Crystal, Space group, System, Method, Remark, Result
gas-phase dissociative ionization e⁻ + RuMeCl3 → RuMeCl2⁺ + Cl + 2 e⁻, -, -, r2SCAN-D4//ωB97X-D3(BJ), not checked against measurements; a ground state's spin is unsure, thermochemical threshold energy at 0 K 11.62 eV
reaction NiCp(NO)(g) + 3 H2(g) → Ni(s) + CpH(g) + NH3(g) + H2O(g), -, -, ωB97M(2) with measured sublimation enthalpies, the same calculation in ωB97M-V missed its lab check, reaction enthalpy at 298 K -2.67 eV
gas-phase dissociation ZnMe2(NCMe) → ZnMe(NCMe) + CH3, -, NCMe: acetonitrile, r2SCAN-D4//ωB97X-D3(BJ), not checked against measurements, bond dissociation energy at 0 K 2.76 eV
c-Si, -, "substitutional zinc dopant complexed with a substitutional indium dopant (Zn_Si–In_Si), charge 0, spin 1/2, about Cs symmetry, nucleus: In with 3 Si at 2.52 to 2.54 Å and 1 Zn at 2.89 Å, part of the defect, 3.94 Å from the atom with the most spin", HSE06, the cell is far too small for this state; the isotropic part lacks core polarization, principal ¹¹⁵In hyperfine value (smallest in size) -31.5 MHz; principal ¹¹⁵In hyperfine value (middle in size) -79.8 MHz; principal ¹¹⁵In hyperfine value (largest in size) -95.2 MHz
single gas-phase pair of neutral La and Ir atoms, -, "lowest electronic state found, relative to the separate atoms", scalar-relativistic r2SCAN, not checked against measurements, interaction energy (0.9 Å apart) 521.8 eV; interaction energy (1 Å apart) 318.8 eV
OH-terminated amorphous Ta2O5 (4.7 OH nm⁻²), -, "bis(cyclopentadienyl)dimethylhafnium adsorbed, 1.27 nm² cell", r2SCAN+rVV10, one patch of a glass that a learned potential made; the slab has a lower form, shortest distance from the molecule's C to the surface's Ta 2.73 Å; net Bader charge of the adsorbed molecule 0.13 e
gas-phase reaction Rh2Cl6 → 2 RhCl3, -, -, CCSD(T)//PBE0-D3(BJ), not checked against measurements; a ground state's spin is unsure, dissociation enthalpy at 298 K 196.4 kJ/mol
reaction SnHI3(g) → SnHI2(g) + I(g), -, -, ωB97M-V//ωB97X-D3(BJ), not checked against measurements, bond dissociation energy at 0 K 2.40 eV
"amorphous Si3N4, surface groups: 4.3 NH2/nm² + 4.3 NH/nm²", -, "reaction Mo(cht)(CO)3 → Mo(cht)(CO)2* + CO (Mo(cht)(CO)3 = tricarbonyl(cycloheptatriene)molybdenum), 1.16 nm² cell", rev-vdW-DF2//r2SCAN+rVV10, not checked against measurements; its edge-sharing tetrahedra may be unusually reactive; one patch of a glass that a learned potential made; the slab has a lower form, reaction energy (from the separated reactants to the adsorbed products) 0.15 eV; reaction energy (from the separated reactants to the separated products) 0.31 eV; desorption energy of the gaseous product 0.16 eV
the aqueous equilibrium [Zn(NH2OH)(H2O)5]²⁺ ⇌ [Zn(NH2OH)(OH)(H2O)4]⁺ + H⁺, -, "ligand, in any protonation state: hydroxylamine", DLPNO-CCSD(T)/CBS//B3LYP-D4 plus ωB97M-V/SMD solvation with no outer waters and a literature proton hydration energy, the same calculation in ωB97M-V/SMD missed its lab check; the method's mean absolute error on like measurements is 4.4 log units; a structure keeps a stray imaginary mode, pKa at 25 °C 7.2
O6Pb2TiZr, "R3m, #160", substitutional tungsten impurity at the titanium site (W_Ti), r2SCAN with HSE06 band edges, "spin-orbit coupling matters here, and is left out; less sure for a partly filled d or f shell; a charge may not be stable; the host's gap is unsure", transition level above valence band (+2/+1) 2.97 eV; transition level below conduction band (+2/+1) 0.91 eV; transition level above valence band (+1/0) 3.20 eV; transition level below conduction band (+1/0) 0.67 eV
C16 NiZr2, -, r2SCAN structure, r2SCAN + SOC, -, "product ρλ of resistivity and mean free path (constant mean free path, along a) 14.2 ×10⁻¹⁶ Ω m²; product ρλ of resistivity and mean free path (constant mean free path, along c) 17.4 ×10⁻¹⁶ Ω m²; product ρλ of resistivity and mean free path (constant mean free path, from the conductivity's mean over directions) 15.1 ×10⁻¹⁶ Ω m²"
Sb_4 on the (101) surface of α-cristobalite SiO2 bearing 4.9 F atoms per nm², -, unreacted with the surface, HSE06+D3(BJ)//r2SCAN+rVV10, the same calculation in r2SCAN+rVV10 missed its lab check; the flat form isn't level, energy of the heaped or upright form less the flat-lying form -1.67 eV
hydroxylated α-Al2O3(0001) surface (15.3 bridging OH nm⁻²), -, "reaction O-H* + WCl5 → O-WCl4* + HCl (first ligand exchange), 1.37 nm² cell", rev-vdW-DF2//r2SCAN+rVV10, r2SCAN+rVV10 missed its lab check on barriers; the saddle covers only part of the step, "activation barrier (from the adsorbed state) 0.13 eV; transition-state energy (relative to the separated reactants) -1.25 eV; overall barrier (largest rise from any state to a later one, desorption included) 0.85 eV"
H_i near the SiO2/Si-strained Si0.5Ge0.5(001) interface, -, "2.1 Å into the Si0.5Ge0.5 from interface 1, bonded to 2 Si at charge +1, bonded to 1 Si at charge -1", r2SCAN, one site in one model; includes a wider rearrangement of the stack; its depth differs with its charge; the same calculation in HSE06 missed its lab check, effective correlation energy U (charge 0) -0.30 eV
bare Ru(0001), -, "reaction [C5H14NSi]* + Hf(NMe2)4 → NMe2* + [C5H14NSi]Hf(NMe2)3* (Hf(NMe2)4 = tetrakis(dimethylamido)hafnium) at a full inhibitor layer of (dimethylamino)trimethylsilane (bound by SiMe3(NMe2) → SiC5H14N* + ½ H2; 1.9 per nm²), 1.57 nm² cell, gas at 10 Pa", transition-state theory on optB88-vdW//r2SCAN+rVV10, "not checked against measurements; from a constrained structure, not a true saddle; with estimated vibrations", log10 of the rate constant of the reaction from the adsorbed state in s⁻¹ (250 °C) -10.2
the reaction chain-C6* → 2 CCC* on Rh(111), -, chain-C6: a chain of bare carbon atoms, harmonic transition-state theory on optB88-vdW//rev-vdW-DF2, the same calculation in rev-vdW-DF2 missed its lab check on barriers; the surface itself rearranges, "log10 of the forward rate constant in s⁻¹ (200 °C) -5.0; log10 of the forward rate constant in s⁻¹ (300 °C) -2.1; log10 of the forward rate constant in s⁻¹ (400 °C) 0.0; log10 of the backward rate constant in s⁻¹ (300 °C, per site at unit coverages) 1.7"
GaP(110) slab, "F-43m, #216", "19.3 Å slab, relaxed in the 1×1 cell, cut between atomic planes 1.93 Å apart, with Ga and P outermost on both sides, for the P atom 2.14 Å below the outermost atom", r2SCAN, -, outward displacement from the bulk site -0.01 Å; lateral displacement from the bulk site 0.03 Å; Bader charge -0.90 e; shortest P-Ga distance 2.322 Å
gaseous Hf(NH2)3(NMe2), -, -, PBE0-D3(BJ), a structure keeps a stray imaginary mode, dipole moment 0.32 D; HOMO energy -6.17 eV; theoretical HOMO-LUMO gap 5.76 eV; zero-point energy 405.9 kJ/mol; standard entropy at 298 K 470 J/(mol K); harmonic wavenumber of the strongest infrared band 603 cm-1
gaseous BiCl2(SMe), -, -, PBE0-D3(BJ), -, Bi-Cl distance (centre to ligand) 2.443 Å; Bi-S distance (centre to ligand) 2.480 Å; intrinsic atomic orbital charge on the central Bi 1.00 e; Bader charge on the central Bi 1.39 e
"amorphous mixed oxide of indium, gallium and zinc in the atomic proportions 1:3:6", -, "Ga atom (bonded to 4 O; to 5 O without the defect; 2.19 Å from the defect) at an O vacancy holding one H (charge +1; as H on metal; the missing O was bonded to 2 In, 1 Ga and 1 Zn; nearest metals In at 1.8 Å, Zn at 2.2 Å, Ga at 2.2 Å, In at 2.5 Å and Zn at 3.4 Å)", LAK on r2SCAN geometries, such values missed their lab check; a learned potential made the glass; includes a lasting rearrangement of the glass, quadrupole coupling C_Q of ⁷¹Ga 29.8 MHz
Si dangling bond (backed by three N) with added H near the interface of SiO2 on Si3N4, -, 6.8 Å into the amorphous Si3N4 from interface 1, HSE06, one site in one model; shallow levels aren't counted; a lower structure may be missing, stable charge across the gap of amorphous Si3N4 0.00 e
a shorted capacitor of wurtzite GaN (0001) between Pt(111) electrodes, -, "8 cation planes thick, fcc Pt strained to fit the film, abrupt single-domain model", self-consistent HSE06 on r2SCAN+rVV10 geometries, not checked against measurements; a hybrid is unreliable in the metal, out-of-plane electric field in the film (negative if it opposes the polarization) 0.4 MV/cm
Ti5Si3, P63/mcm, "randomly placed Si atoms on Ti sites, 6.2 per 100 lattice sites, or 10% of the Ti sites", PBEsol, -, "root-mean-square displacement of the atoms from their lattice sites 0.13 Å; largest principal strain against the perfect crystal at equal volume (in any cell, uncertain by up to 2 points) 0.9 %"
"GaN (wurtzite), Dy content 4.17% of cation sites", -, "stress-free, one quasi-random Ga46Dy2N48 cell", r2SCAN+rVV10, -, effective coordination number of Ga 4.0; mean bond length of Ga 1.948 Å; effective coordination number of Dy 4.0; mean bond length of Dy 2.195 Å; effective coordination number of N 3.9; mean bond length of N 1.952 Å
the gas-phase dissociative ionization e⁻ + CrOCl2 → CrCl2 + O⁺ + 2 e⁻, -, -, ωB97M-V//ωB97X-D3(BJ), "not checked against measurements; unsure, as CCSD(T) disagrees", thermochemical threshold energy at 0 K 18.16 eV
the reaction Al(CH3)3* → Al(CH3)2* + CH3* on Al/Rh-terminated RhAl(110), -, -, rev-vdW-DF2, this method missed its lab check, activation barrier from the adsorbed reactant 0.00 eV; energy of the transition state relative to the gas-phase reactant -1.47 eV
an isolated pair of neutral N and Na atoms, -, "lowest electronic state found, relative to the separate atoms", scalar-relativistic MP2, "not checked against measurements; less sure, as one determinant describes the pair poorly", interaction energy (2 Å apart) -0.383 eV
"Ir(acac) + SiH2Cl2 → Ir(SiH2Cl)(acac)Cl (oxidative addition, gas phase)", -, acac: acetylacetonate, ωB97M-V//ωB97X-D3(BJ), -, Eckart tunneling factor at the highest transition state (100 °C) 1; Eckart tunneling factor at the highest transition state (200 °C) 1; Eckart tunneling factor at the highest transition state (300 °C) 1; Eckart tunneling factor at the highest transition state (400 °C) 1
gaseous Mo(O)Et⁻, -, "triplet, anion of: ethyloxomolybdenum", ωB97X-D3(BJ), a ground state's spin is unsure, zero-point energy 1.776 eV
freestanding (001)-oriented rutile TiO2 (P42/mnm) film 16 cation layers thick, -, bare, one-shot HSE06 on r2SCAN+rVV10 orbitals and geometries, not checked against measurements; one-shot gaps come out too wide in this compound; the k-mesh can miss a band edge, electron affinity (mean of both faces) 2.88 eV; theoretical band gap (counting any surface states) 3.92 eV
cubic AlAs, -, "substitutional silicon impurity at the arsenic site (Si_As), with the pure elements as reservoirs", r2SCAN with HSE06 band edges, not checked against measurements, formation energy with Fermi level in mid gap 2.07 eV; most stable charge with Fermi level in mid gap -1 e